HSE run on Si8Se3S [Cm] finished: calculated E_gap = 0.58 eV
GGA-PBEsol run on EuPd3, (111) slab, about 7 Å thick, with scandium in place of the outermost europium finished: calculated E_gap = 0.00 eV
HSE run on Ba8Cu5AuZn2 [Fmm2] finished: calculated E_gap = 0.00 eV
HSE12s run on BaCaCdSb2(100) surface [Cmc2_1], t_film = 9.4 Å finished: calculated E_gap = 1.14 eV
HSE run on ZnSnSbBi, (11-20) slab, ~9 Å thick, indexed on the ordered crystal's axes, outermost Bi replaced by P finished: calculated E_gap = 0.63 eV
HISS+SOC run on Y2IrSi2(100) surface [P4/mbm], t_film = 6.4 Å finished: calculated E_gap = 0.00 eV
HSE run on KHS (potassium hydrosulfide) [R3m], (11-20) slab, t_film = 12.3 Å finished: calculated E_gap = 4.07 eV
rev-vdW-DF2 run on ordered Bi2Te0.5Se1.5S [Cm] finished: calculated E_gap = 0.16 eV